{"formula": "TaNbO3F3", "sg": "R3m", "case": "start: r²SCAN", "xc": "G₀W₀@r²SCAN", "quasiparticle renormalization factor Z at E_F from G₀W₀ on top of r²SCAN": 0.56, "reduction in band dispersion at E_F by G₀W₀ corrections to r²SCAN [%]": 11, "occupied bandwidth from G₀W₀ on top of r²SCAN [eV]": 0.44}
{"formula": "C2 Ti1 V1", "sg": "R-3m, No. 166", "xc": "DFT (r2SCAN)", "shear modulus of elasticity [GPa]": 217, "E [GPa]": 522}
{"formula": "SnBi2Sb2", "sg": "R-3m", "xc": "r²SCAN+rVV10", "transport spin polarisation P_t (negative for minority spin) [%]": 0.00, "v_F (rms) [10⁵ m/s]": 14.05, "lowest intraband plasma frequency over all polarization directions [eV]": 9.28, "resistivity–mean free path product [10⁻¹⁶ Ω m²]": 8.2, "resistivity–mean free path product along the most favorable axis [10⁻¹⁶ Ω m²]": 8.0, "highest ρλ among the transport axes [10⁻¹⁶ Ω m²]": 8.3}
{"formula": "Ti2Si2O7", "sg": "C2/m", "xc": "r²SCAN+U", "ΔE_f [eV per atom]": -3.15}
{"formula": "BeSO4 (beryllium sulfate)", "sg": "I-4, No. 82", "case": "temperature: 300", "xc": "Boltzmann equation in r²SCAN+rVV10", "r²SCAN+rVV10 κ_l,avg at T = 300 K [W m⁻¹ K⁻¹]": 19.3, "worst-direction phonon thermal conductivity k_ph at 300 K (Boltzmann transport, r2SCAN) [W m⁻¹ K⁻¹]": 17.62, "anisotropy factor κ_lat(max)/κ_lat(min) at T = 300 K from the BTE with the r2SCAN meta-GGA": 1.14, "mean relative phonon linewidth at 300 K (BTE, r2SCAN) [%]": 1.01, "ratio of coherence conductivity κ_c to total lattice thermal conductivity κ_L at 300 K (BTE with the r2SCAN functional) [%]": 0.70}
{"formula": "Bi2 Te1", "sg": "P-3m1, No. 164", "xc": "DFT (r2SCAN)", "ρ_calc [g cm⁻³]": 8.89, "energy above the convex hull of competing phases [meV atom⁻¹]": 161, "cohesive energy [eV per atom]": 2.27, "density of states at the Fermi level [per eV per atom]": 0.63}
{"formula": "Er2PdH6", "sg": "I4/mmm", "xc": "DFT (r2SCAN)", "bulk modulus K [GPa]": 108}
{"formula": "O8 Si1 Sn6", "sg": "P63mc, No. 186", "xc": "r²SCAN with the gap of HSE06, with independent particles", "k_film(248 nm)": 1.23, "film RI at 248 nm": 2.51}
{"formula": "K1 O3 Pt2", "sg": "R-3m, No. 166", "xc": "optB86b-vdW", "ΔE_f [eV per atom]": -0.83}
{"formula": "Ca3 Gd4 Na1 Nb1 O28 Ta4 Ti3", "sg": "P2/m, No. 10", "xc": "r²SCAN with the gap of HSE06, with independent particles", "k_film(193 nm)": 1.17, "film RI at 193 nm": 2.30}
{"formula": "Cd2 Na1 Te4 Y1", "sg": "P-3m1, No. 164", "xc": "r²SCAN+rVV10", "calculated E_g [eV]": 1.45}
{"formula": "B3 Mo1 W2", "sg": "Cmcm, No. 63", "case": "gap: HSE06, wavelength: 248, period: 100, width: 30, height: 150", "xc": "r²SCAN, with independent particles", "film RI at 248 nm": 3.03, "k_film(248 nm)": 2.28}
{"formula": "Ge2 Ni1 O7 Ti1", "sg": "P1, No. 1", "case": "temperature: 300", "xc": "r²SCAN+U", "four-phonon contribution to the total scattering rate of heat-carrying phonons at 300 K (BTE, r2SCAN+U) [%]": 12.0, "phonon mean free path at 50% cumulative lattice thermal conductivity at 300 K (BTE, r2SCAN+U) [nm]": 34.0}
{"formula": "Hf2CS MAX phase", "sg": "P63/mmc, No. 194", "xc": "DFT (r2SCAN)", "ΔE_f [eV per atom]": -1.49}
{"formula": "Ga1 La1 N2", "sg": "P212121, No. 19", "xc": "DFT (r2SCAN)", "V/N [Å³ per atom]": 14.4}
{"formula": "O4 Se1 Zr1", "sg": "Pnma, No. 62", "xc": "hybrid DFT (HSE06)", "calculated E_g [eV]": 5.18}